* Au_6 cluster supported on bare rutile TiO<sub>2</sub>(110), lowest-energy structure found, unreacted with the surface: GGA-PBEsol (remark: the same calculation in r2SCAN+rVV10 missed its lab check; depends on the slab's thickness) binding energy per atom against isolated adatoms (positive if bound) 1.65 eV, energy to detach one atom as an isolated adatom 1.72 eV, energy per atom relative to the bulk metal 1.26 eV, binding energy per atom against free atoms (positive if bound) 2.47 eV, energy to split into adsorbed clusters of 4 and 2 atoms 0.91 eV, energy to split into adsorbed clusters of 3 and 3 atoms 1.31 eV
* Ru (#194), free-standing (10-10) slab, 1.17 nm thick,, [0001] transport at 300 K, ordered chlorine adlayer of 8.7 atoms per nm² on top of a slab of 10 atomic layers, each face cut at a plane of ruthenium 0.78 Å above the next plane: PBEsol on rescaled r2SCAN geometries (remark: not checked against measurements; functionals differ widely on its moments; the adsorbed atoms are so close that they probably repel and overlap) ballistic conductance per width 14.0 G₀/nm, ballistic conductance per cross-sectional area 0.930 ×10¹⁵ S/m², ratio to the bulk's ballistic conductance per area 0.549, ratio to the bulk's conductivity (at the same constant relaxation time) 0.283, share of the ballistic conductance in the majority spin channel 52 %, ratio to the clean film's ballistic conductance (along the same crystal direction) 0.814
* diamond cubic Si (Fd-3m), S on Si's site, charge +1, spin 1/2, about Td symmetry, nucleus: Si with 4 Si at 2.35 to 2.37 Å, 3.77 Å from the atom with the most spin, mean of 12 alike: HSE06 (remark: the isotropic part lacks core polarization) isotropic ²⁹Si hyperfine coupling a -10.5 MHz, axial ²⁹Si hyperfine coupling b (A∥ = a + 2b) -0.65 MHz
* neutral Si–N hydrolysis of SiF<sub>3</sub>-N(SiH<sub>3</sub>)<sub>2</sub> (Si3N4 cluster model) in water, model with 6 extra explicit waters, reacting associatively in pure water: LC-ωPBE-D3(BJ)/SMD//B3LYP-D4 (remark: this method missed its lab check) Gibbs energy of the fourth transition state relative to the separated reactants (Si-N breaks, 25 °C) 12.4 kJ/mol, Gibbs energy of the product complex relative to the separated reactants (25 °C) -25.3 kJ/mol
* C interstitial (C_i) near the interface, nitrided SiO<sub>2</sub> on 4H-SiC polar faces, 0.6 Å into the amorphous SiO2 from interface 2, the C face, (000-1), of 4H-SiC against nitrided SiO2, bonded to 1 C + 1 O at charge +2, bonded to 1 C + 1 O + 1 Si at charge -2: TASK (remark: one site in one model; shallow levels aren't counted; includes a wider rearrangement of the stack) stable charge with the Fermi level at the VBM of 4H-SiC 2 e, stable charge with the Fermi level at the CBM of 4H-SiC 0.00 e
* amorphous oxide of Ga and Zn in the atomic ratio 2:1, Zn atom (neighbours O at 1.92, 1.96, 2.05 and 2.08 Å; nearest metal Ga at 2.82 Å; 5.16 Å from the defect) at an O vacancy (charge +1; the missing O was bonded to 2 Ga and 1 Zn; nearest metals Ga at 1.9 Å, Zn at 2.2 Å, Ga at 2.7 Å, Ga at 3.1 Å and Ga at 3.3 Å): HSE06 on r2SCAN geometries (remark: a learned potential made the glass; this form is never the stable one in HSE06) net s spin on the atom (in its PAW sphere) 0.003 electrons, net p spin on the atom (in its PAW sphere) 0.003 electrons, net d spin on the atom (in its PAW sphere) 0.001 electrons
* fluorinated (-111)-oriented surface of monoclinic-phase HfO<sub>2</sub> with fluorine at 18.3 atoms per square nanometre, one impact of a neutral 50 eV Ar atom, polar angle 75° from the surface normal, flight line 0.66 Å from F 1.8 Å over the top and 1.29 Å from F 1.0 Å over the top, slab temperature 0 K, depth = distance below the highest host atom, negative if above: r2SCAN molecular dynamics (remark: one trajectory, not a mean) kinetic energy of the slab (at 26 fs) 0.01 eV, kinetic energy of the slab (at 30.1 fs) 0.01 eV, kinetic energy of the slab (at 46.9 fs) 0.10 eV, kinetic energy of the slab (at 54.7 fs) 5.28 eV, kinetic energy of the slab (at 61.7 fs) 16.44 eV, kinetic energy of the slab (at 77.5 fs) 14.13 eV
* the reaction CH3CH2I* → CH3CHI* + H* on Mo(110) precovered with 10.7 F per nm², 1.12 nm² cell: rev-vdW-DF2 (remark: the layer has a lower arrangement that the search missed; the layer rearranges into a higher form than its reference, and a lower one may exist) C-H distance in the transition state (breaking bond) 1.47 Å, magnitude of the transition state's imaginary frequency (rigid slab) 716 cm-1, net Bader charge on the adsorbate in the transition state -0.14 e, zero-point correction to the forward barrier -0.15 eV
* free-standing rock-salt (Fm-3m) AlN(100) slab with 8 cation layers, 2×2 in-plane cell, uptake of 2 HF per face per 32 Å²: one-shot HSE06 on r2SCAN+rVV10 orbitals and geometries (remark: not checked against measurements; it may have no barrier to the lower form; sensitive to the arrangement of H; only metastable; the k-mesh can miss a band edge) ionisation energy (mean of both faces) 8.50 eV, electron affinity (mean of both faces) 2.91 eV, calculated band gap (counting any surface states) 5.59 eV
* amorphous In-Zn oxide (In:Zn = 1:3), O atom (neighbours Zn at 1.99 Å (which has 4 O), Zn at 2.00 Å (4 O), Zn at 2.06 Å (4 O), In at 2.20 Å (4 O); 2.74 Å from the defect) at an O vacancy (charge +2; the missing O was bonded to 1 In and 3 Zn; nearest metals Zn at 2.3 Å, Zn at 2.3 Å, Zn at 2.5 Å, In at 2.5 Å and Zn at 3.1 Å): LAK ΔSCF on r2SCAN geometries (remark: not checked against measurements; a learned potential made the glass; includes a lasting rearrangement of the glass; without the cell's charged background, about 0.2 eV higher per unit of positive charge) core-level O 1s binding-energy shift (relative to its element's mean in the defect-free film) 0.37 eV
* amorphous In-Ga-Zn oxide (In:Ga:Zn = 2:3:1), Ga atom (bonded to 4 O at 1.84 to 1.92 Å) (the lower in coupling of 2 such), defect-free, quenched sample 6: r2SCAN with semicore states (remark: such values missed their lab check; a learned potential made the glass) quadrupole coupling C_Q of ⁷¹Ga 21.7 MHz
* amorphous oxide of In and Ga in the atomic ratio 1:2, O atom (neighbours Ga at 1.82 Å (which has 5 O), Ga at 1.89 Å (5 O), Ga at 2.04 Å (5 O)), melt-quench model no. 3, without defects: r²SCAN (remark: not checked against measurements; a learned potential made the glass) initial-state O 1s binding-energy shift (relative to its element's mean in the defect-free film) -0.34 eV
* Ti (#194), Ir in solid solution: PBEsol on r2SCAN geometries (remark: the same calculation in r2SCAN missed its lab check) equilibrium activation energy of diffusion as an interstitial, from its most stable site 1.82 eV
* the aqueous cleavage of the Zr-O bond of ZrF3-OZr(OH)3 (a cluster model of ZrO2) by OH⁻, 3 further explicit waters, etchant at 1 mol/L, hydrolysis: ωB97M-V/C-PCM//B3LYP-D4 (remark: this method missed its lab check; includes the metal's uptake of water; the metal may hold too few waters; forms with a further bridge, which can be much lower, were left out) Gibbs energy of the reactant complex relative to the separated reactants (25 °C) -234.7 kJ/mol, Gibbs energy of the transition state relative to the separated reactants (Zr-O breaks, 25 °C) -156.0 kJ/mol
* hydroxylated β-Ga2O3(010), with 5.8 terminal OH and 5.8 bridging OH per nm², reaction O-H* + Sn(OMe)4 → O-Sn(OMe)3* + MeOH (first ligand exchange), 1.37 nm² cell: r2SCAN+rVV10 zero-point correction to the transition-state energy (relative to the separated reactants) -0.08 eV, zero-point correction to the reaction energy (from the separated reactants to the separated products) -0.04 eV
* As vacancy near the interface of pseudomorphic In<sub>0.5</sub>Ga<sub>0.5</sub>P on GaAs(001), GaAs side of interface 1, depth 4.9 Å, 4 Ga first neighbours: HSE06 (remark: one site in one model; a metastable level; this method missed its lab check) transition level above valence band of GaAs (+3/+2) 0.08 eV, transition level below conduction band of GaAs (+3/+2) 1.17 eV, transition level above valence band of In0.5Ga0.5P (+3/+2) 0.43 eV, transition level below conduction band of In0.5Ga0.5P (+3/+2) 1.33 eV, transition level above valence band of GaAs (+1/0) 0.75 eV, transition level below conduction band of GaAs (+1/0) 0.50 eV
* O vacancy–N complex near the amorphous Al<sub>2</sub>O<sub>3</sub>/bixbyite In<sub>2</sub>O<sub>3</sub>(001) interface, 1.2 Å from interface 1 on the amorphous Al<sub>2</sub>O<sub>3</sub> side: TASK (remark: one site in one model; shallow levels aren't counted; the passivant doesn't stay bonded at the defect; includes a wider rearrangement of the stack; a more oxidized form may be more stable) stable charge with the Fermi level at the VBM of bixbyite In2O3 5 e
* CdTe (F-43m), interstitial Cu at the perfect screw dislocation, Burgers vector 1/2⟨110⟩, line along ⟨110⟩, core structure: shuffle set, in the middle of a six-membered ring, one defect per 18.5 Å of line: HSE06 on r2SCAN geometries (remark: not checked against measurements) most stable charge state (at the core, Fermi level at mid-gap) 1 e, most stable charge state (in the bulk, Fermi level at mid-gap) 1 e
* unsupported 6-cation-layer slab model of the rutile (P42/mnm) TiO<sub>2</sub> (110) surface, 2×1 cell, bare, 2 La on Ti sites and 1 O vacancy per 38 Å² cell, dopants in the outermost cation layer: one-shot HSE06 on r2SCAN+rVV10 orbitals and geometries (remark: not checked against measurements; one-shot gaps come out too wide in this compound; the k-mesh can miss a band edge) electron affinity (face near the dopants) 4.15 eV, electron affinity (far face) 4.37 eV, calculated band gap (counting any surface states) 3.96 eV
* bare Co(0001), reaction W(CO)5* → W(CO)4* + CO* (further dissociation; following W(CO)6 → W(CO)5* + CO*; the grafted W is bonded to three Co of the surface), 0.84 nm² cell: r2SCAN+rVV10 (remark: not checked against measurements; the saddle may be that of another motion) activation barrier (from the start of the path) 0.42 eV, reverse barrier 0.00 eV
* gaseous Al(OMe), name: methoxoaluminium: binary-encounter-Bethe (BEB) theory on Hartree-Fock orbitals with an ωB97M-V threshold (remark: this method missed its lab check) peak total electron-impact ionization cross section 7.55 Å²
* perovskite-type SrZrO<sub>3</sub> with 2 La and 1 vacancy, both on the Sr sublattice, per 8 formula units, most favorable arrangement found, cell and ions relaxed, space group Pm, pseudo-cubic axes with a ≤ b ≤ c, monodomain fixed-strain response at 0 K: r2SCAN+rVV10 with PBEsol's Born charges and ε∞ (remark: this method missed its lab check; the cell is polar, so this may be a frozen ferroelectric's response) mean static permittivity 32.6, static permittivity along a 35.5, static permittivity along b 33.6, static permittivity along c 28.7
* Hf (#194), F–vacancy complex, nearest neighbors of F: 3 Hf: r²SCAN Bader charge of F -0.85 e, Bader volume of F 11.5 Å³
* missing O atom near the interface of a HfO<sub>2</sub> film on GaAs(110), interface 1 (upper GaAs(110) against HfO<sub>2</sub>) + 2.0 Å into a-HfO<sub>2</sub>, site with 3 bonded Hf: HSE06 (remark: one site in one model) net spin moment (charge state 0) 0.00 μB, shortest distance across the vacancy, Hf-Hf (charge state 0) 3.26 Å